| crystal | system | functional | remark | transition level above valence band of GaAs (0/-1) [eV] |
|---|---|---|---|---|
| O vacancy with 2 added H near the interface of Al2O3 on Ga-terminated GaAs(001) | 0.1 Å into the amorphous Al2O3 from interface 1, the upper cation-terminated (001) face of GaAs against Al2O3 | r2SCAN meta-GGA | one site in one model; one charge is only metastable; the same calculation in HSE06 missed its lab check | 1.56 |